Computed values

SeOH2 (space group Pca2_1), pressurized to 4.5 GPa / r2SCAN+D3(BJ) (remark: doubtful) / hole mass (harmonic mean over directions): 1.361 m_e
Pb4MgS3Se2 (space group I4/mmm) / DFT-PBEsol / mean electron mass: 0.24 m_e
VZrHfTe6 (space group Cm) / BEEF-vdW (remark: doubtful: it includes the strain energy of another functional's geometry) / energy of formation: -0.62 eV/atom
Pt / MEAM (force field) / shear modulus (Hill average): 66.23 GPa / Young's modulus (Hill average): 184.6 GPa / elastic constant C11: 358.6 GPa / elastic constant C12: 254.6 GPa / elastic constant C44: 77.83 GPa / Poisson's ratio (Hill average): 0.394; vs experimental value: shear modulus 61 GPa (fcc, commercial purity), Young's modulus 172 GPa (fcc), C11 346.7 GPa (single crystal, 300 K), C12 250.7 GPa (cubic, single crystal), C44 76.5 GPa (single crystal, 300 K), Poisson's ratio 0.387 (annealed)